monoclinic Sb4Se3TeS2 in Pm; LDA (VWN) (remark: doubtful: it includes the strain energy of another functional's geometry); formation energy referenced to the P2/m phases of Sb4Se3Te3 and Sb4Se3S3: -6.027 meV atom⁻¹
Sb4Se3Te2S in Pm; LDA (VWN) (remark: doubtful: it includes the strain energy of another functional's geometry); formation energy referenced to the P2/m phases of Sb4Se3Te3 and Sb4Se3S3: 16.71 meV atom⁻¹